Ge, substitutional antimony atom paired with a monovacancy, at the measured lattice, charge -3, atom: Ge with 4 Ge at 2.49 to 3.20 Å, 2.0 Å from the defect; r2SCAN; Ge Bader charge q (ground state) 0.05 e; Δq$_{Bader}$(Ge) relative to the pristine bulk 0.05 e